Calculated properties

HSE06 predicts that a neutral missing Zr atom (site 2 of 2) in Pt4Zr3Sb4 in I-42m (supercell size: 33 atoms, reference: pure elements) (remark: doubtful: it includes the strain energy of another functional's geometry) has a formation energy of 5.12 eV.